Simulation summary

Task: estimate the optB88-vdW//rev-vdW-DF2 result for the NH$_{3}$* + I* → NH$_{2}$* + HI* step on Ni/Si-terminated NiSi(010) in the b < a < c axis setting (remark: not checked against measurements).
Answer: reaction energy at infinite separation of the adsorbed species 1.23 eV

Q: What does CCSD(T) with a fixed core hole on r²SCAN+rVV10 geometries give for a C atom (bonded to H, O and C) of gaseous butanal (one molecule in free space)?
A: The C 1s core-level shift with respect to C bound to 4 H atoms in gaseous CH$_{4}$ is 2.93 eV.

Q: What does LC-ωPBE-D3(BJ)/SMD//B3LYP-D4 give for the process HOCl + SiH$_{2}$(GeH$_{3}$)$_{2}$ → HCl + SiH(OH)(GeH$_{3}$)$_{2}$ in the aqueous phase (undissociated solutes at 1 mol L⁻¹ in pure water, no explicit solvent molecules) (remark: checked against only a few measurements)?
A: The reaction Gibbs energy Δ$_{r}$G at 25 °C is -321.2 kJ/mol.

Task: estimate the HSE06 ΔSCF on r²SCAN+rVV10 geometries result for a surface O atom (bonded to H and Hf, and to Al of the adsorbate; level with the adsorbate-free surface's top heavy atom) beside the adsorbed product of the step O-H* + AlMe2(OiPr) → O-AlMe(OiPr)* + CH4 on hydroxylated ($\bar{1}$11) facet of m-HfO$_{2}$ bearing 2.3 terminal and 2.3 bridging OH groups plus 2.3 adsorbed H$_{2}$O per nm² (coverage 0.76 × 10¹⁴ cm⁻²) (remark: its lab check passed, but had no case like this; the product may have lower forms).
Answer: O 1s BE (vs. E$_{vac}$ of the adsorbate-free surface, one-point calibration to experiment) 537.04 eV and O 1s binding energy shift relative to the substrate peak 2.31 eV

Task: estimate the HSE06 result for the complex formed by a substitutional Ti impurity at the Hf site and a substitutional Al impurity at the Hf site in HfO$_{4}$Zr (space group Pc, #7) (polar orthorhombic phase, Hf and Zr in alternate (001) planes, charge 0, spin 1/2, about C1 symmetry, nucleus: O with 1 Ti at 1.84 Å, 1 Zr at 2.26 Å and 1 Hf at 2.37 Å, 2.77 Å from the atom with the most spin) (remark: a lower, rearranged state exists).
Answer: ¹⁷O principal hyperfine coupling constant (smallest in magnitude) -1.24 MHz, ¹⁷O HFC principal value A$_{ii}$ (second largest in magnitude) -1.42 MHz, largest-magnitude principal value of the ¹⁷O hyperfine tensor -18.5 MHz and core-polarization contribution to the ¹⁷O isotropic hyperfine coupling constant 4.80 MHz

Q: What does RPBE on r²SCAN geometries give for a substitutional Au impurity at the Mo site in AlMo$_{3}$ (space group Pm$\bar{3}$n, #223) (remark: not checked against measurements)?
A: The heat of solution of gold (references: bulk Au and bulk Mo) is 1.73 eV.

Q: What does RPBE give for the complex formed by the H interstitial and a substitutional As impurity in Ge-I (at the measured lattice, charge 0, C3v symmetry, local vibrational mode: the 2nd highest of 2, a bend or wag of H across its bond to Ge, 2-fold degenerate) (remark: the cell may be too small)?
A: The harmonic mode frequency ω (64-site supercell, Brillouin zone sampled at one point) is 685 cm⁻¹.

Q: What does r2SCAN give for vacancy-assisted La migration in RuSi (space group Pm$\bar{3}$m, #221) (on the Si sublattice, in a pair with one Si vacancy)?
A: The Q$_{B}$(La, TS) from Bader charge analysis is 1.05 e, the μ(La) at the transition state is 0 μ_B, the relaxation volume at the saddle point is 18.4 Å3, the minimum La-Ru distance at the transition state is 2.67 angstrom and the minimum La-Si distance at the transition state is 3.00 angstrom.

Task: estimate the r²SCAN on PBEsol geometries result for randomly placed Si atoms on Al sites in CuAl2 (space group I4/mcm) (11.9 per 100 lattice sites, or 18% of the Al sites).
Answer: approx. Cu share of PDOS(E$_{F}$) 53 %, approx. Al share of PDOS(E$_{F}$) 36 % and approx. Si share of PDOS(E$_{F}$) 11 %

Task: estimate the ωB97M-V/SMD//B3LYP-D4 result for aqueous-phase scission of the zirconium–oxygen bond in Zr(OH)$_{3}$-OZr(OH)$_{3}$ (a molecular model for ZrO$_{2}$) by H$_{3}$PO$_{4}$ (3 added explicit waters, c(etchant) = 1 mol/L, via initial addition of the new group to the metal) (remark: this method missed its lab check; includes the metal's uptake of water; the metal may hold too few waters; forms with a further bridge, which can be much lower, were left out).
Answer: Gibbs free energy of the second transition state (H transfer) relative to the separated reactants at 25 °C -111.9 kJ/mol and TS3 free energy vs. free reactants (Zr-O bond rupture, 25 °C) -84.4 kJ/mol

Task: estimate the PBEsol ΔSCF on r²SCAN geometries result for the complex formed by a P vacancy and a substitutional Mg impurity at the In site in ZB InP (charge 0, atom: Mg with 3 P at 2.45 to 2.46 Å, part of the defect) (remark: such values missed their lab check, which had only other elements; one k-point can split like atoms by about 0.3 eV; the frozen core may make Mg's shifts 10 to 20% too large).
Answer: Mg 2p core-level binding energy shift relative to substitutional Mg on the In site in charge state -1 0.86 eV

Task: estimate the r²SCAN-D4//ωB97X-D3(BJ) result for the bimolecular gas-phase exchange ReF$_{6}$ + AlI$_{3}$ → ReF$_{5}$I + AlFI$_{2}$ (remark: not checked against measurements; strong spin-orbit coupling is left out).
Answer: molar reaction enthalpy Δ$_{r}$H at T = 298 K -26.3 kJ/mol

Task: estimate the r2SCAN result for a substitutional Be impurity at the Zr site in Si$_{2}$Zr (space group Cmcm, #63) (chemical potentials bounded by the elemental phases or spontaneous vacancy formation, competing compounds not considered) (remark: not checked against measurements).
Answer: solution energy of Be under Zr-rich conditions, relative to bulk Be 3.92 eV and solution energy of Be under Si-rich conditions, relative to bulk Be 2.34 eV

Task: estimate the PBEsol on HSE06 geometries result for the complex formed by a substitutional Zr impurity at the Al site and a substitutional Ge impurity at the Al site in wurtzite AlN (charge +1, spin 1/2, about Cs symmetry, nucleus: Ge with 4 N at 1.85 to 1.89 Å, part of the defect, 3.35 Å from the atom with the most spin) (remark: this charge is never the stable one).
Answer: e²qQ/h of ⁷³Ge 10.1 MHz and net unpaired spin inside the atomic Voronoi polyhedron 0.029 electrons

Q: What does HSE06 on r²SCAN+rVV10 geometries give for layered hexagonal (held flat) AlN with Ca on 8.33% of the cation sites and Zr on 8.33% of the cation sites (clamped to the wurtzite phase's (0001) plane at -1% biaxial strain, one quasi-random Al40Ca4Zr4N48 cell) (remark: not checked against measurements)?
A: The valence-band maximum (VBM) position vs. that of the WZ film, with energies lined up at the anions is 0.83 eV and the E$_{CBM}$ − E$_{CBM}$(wurtzite film), aligned at the anions is 0.11 eV.

Task: estimate the rev-vdW-DF2 result for 4L GaSe (AbbA/CaaC/AbbA/BaaB) (stacking sequence read from the bottom up, capital letters denote anions) (remark: not checked against measurements).
Answer: vacuum-aligned VBM (upper-side vacuum) -5.437 eV and E$_{CBM}$ − E$_{vac}$ (top side) -4.409 eV

Q: What does rev-vdW-DF2 give for SiH$_{3}$ adsorbed on Mo(321) already carrying 6.3 I adatoms per square nanometre (surface cell area 1.11 nm²) (remark: this method missed its lab check on clean surfaces)?
A: The energy of formation from SiH$_{4}$(g) and H$_{2}$(g) is -1.62 eV and the change in adsorption energy relative to the clean surface (positive = weaker binding) is 0.82 eV.

Q: What does RPBE + harmonic transition-state theory on rescaled rev-vdW-DF2 geometries and vibrations give for inward transport of nitrogen atoms at the (110)-oriented copper surface (from the most stable adsorbed state of N to its most stable absorbed state at depth ≤ 2.15 Å, at 1.8 atoms/nm²) (remark: the same calculation in rev-vdW-DF2 missed its lab check)?
A: The decadic logarithm of the 200 °C rate coefficient in s⁻¹ is 6.2, the decadic logarithm of the 300 °C rate coefficient in s⁻¹ is 7.4 and the decadic logarithm of the 400 °C rate coefficient in s⁻¹ is 8.2.

Task: estimate the ωB97M-V//r²SCAN+rVV10 result for octafluorocyclobutane adsorbed on bare In0.5Ga0.5As(110) (associative (non-dissociative) adsorption at 0.69 nm⁻²) (remark: the same calculation in r2SCAN+rVV10 missed its lab check; the alloy is an ordered stand-in).
Answer: E$_{ad}$ (negative values indicate attraction to the surface) -0.47 eV

Task: estimate the r2SCAN result for the complex formed by an O vacancy and a substitutional Ta impurity at the Zr site in baddeleyite (O$_{2}$Zr) (charge +1, on the O site with 4 Zr at 2.15 to 2.27 Å, atom: O with 1 Ta at 1.94 Å and 2 Zr at 2.15 to 2.18 Å, 1.9 Å from the defect) (remark: the vacancy's electrons may be shared out unevenly).
Answer: net Bader charge on O in the ground state -1.27 e and Bader charge difference Δq of O (defective minus pristine crystal) 0.03 e

Q: What does r²SCAN+rVV10 on rescaled r²SCAN geometries give for the V_Al–Br complex in AlTi (space group P4/mmm, #123) (Br adjacent to 8 Ti and 4 Al) (remark: not checked against measurements; run without spin, though r2SCAN would give the crystal moments)?
A: The interstitial Br–vacancy binding energy without zero-point correction (positive = attractive) is 4.80 eV and the zero-point-corrected vacancy binding energy E$_{bind}$ of interstitial Br (ZPE from r2SCAN, positive when binding is favorable) is 4.82 eV.

Task: estimate the r2SCAN result for the F-43m GaP host with carbon incorporated at 1.56% of the gallium lattice positions (3.9×10²⁰ cm⁻³) (regularly spaced neutral dopants, constrained to the pristine r2SCAN cell, no SO coupling) (remark: not checked against measurements).
Answer: energy of the L-point electron valley measured from the conduction-band edge, without doping 0.184 eV, change from undoped to doped in the band-edge-referenced energy of the L conduction valley 0.052 eV, Γ-valley offset from the conduction band edge in the undoped material 0.486 eV and shift of the Γ-point conduction band valley relative to E$_{C}$ after doping 0.042 eV

Q: What does r²SCAN+rVV10 give for an F atom (in ClF2; bonded to Cl, and to Zn of the surface) of reacted ClF3 (split into ClF2 (on O and Zn) and F (on Zn)) on hydroxylated wurtzite ZnO(0001) (5.6 bridging OH/nm²) (coverage 0.92 × 10¹⁴ cm⁻²) (remark: the slab has an unscreened polarization field; other products may be lower)?
A: The F-Cl bond distance is 1.97 angstrom, the adsorbate–substrate bond distance d(F–Zn) is 2.09 angstrom and the z coordinate relative to the highest non-hydrogen atom of the slab without adsorbate is 0.8 angstrom.

Q: What does r2SCAN give for Pt migration by the vacancy mechanism in V2N (space group P-31m) (on V's site, paired with a vacancy of V)?
A: The Q$_{B}$(Pt, TS) from Bader charge analysis is -0.74 e, the μ(Pt) at the transition state is 0.01 μ_B, the relaxation volume at the saddle point is 4.2 Å3, the minimum Pt-N distance at the transition state is 2.12 angstrom and the minimum Pt-V distance at the transition state is 2.60 angstrom.